Computed values

B2CRh2Tb (I4/mmm)
functional: DFT (r2SCAN)
E_form: -0.69 eV/atom